Simulation summary

clean (0001) surface of β-Si3N4, surface N atom (bonded to 2 Si, and to C of the adsorbate; 0.3 Å below the adsorbate-free surface's top heavy atom) beside intact adsorbed RuCp2, coverage 0.67 × 10¹⁴ cm⁻² | r2SCAN on r2SCAN+rVV10 geometries (remark: the surface is metastable, as it has a lower form; partly dissociated, with a bond stretched by over 18%) | N Bader charge (ground state): -1.91 e | Bader atomic charge q(N) in the core-hole final state, hole charge counted: -1.53 e